β-Si3N4 (0001) with surface densities of 6.0 nm⁻² for NH2 and 6.0 nm⁻² for NH, N atom (in C6H23HfN6Ti; bonded to 2 H and Hf; accepting an H bond from N) of the adsorbed product of the step Hf-N-H* + Ti(NMe2)4 → Hf-N-Ti(NMe2)3* + HNMe2 (earlier: HfCl4 binds at N-H and loses Cl as HCl, then NH3 replaces the grafted group's Cl with NH2, releasing HCl (three times)), adsorbate coverage of 0.67 per nm² by r2SCAN ΔSCF on r2SCAN+rVV10 geometries (remark: its lab check passed, but had no case like this; the product may have lower forms) -> N 1s XPS binding energy referred to the vacuum level of the surface before adsorption and calibrated to a single measured peak 400.85 eV, N 1s core-level shift with respect to the substrate line 0.43 eV, initial-state term of ΔEB(N 1s) relative to the substrate line -0.20 eV, final-state (screening) contribution to the N 1s binding energy shift from the substrate line 0.63 eV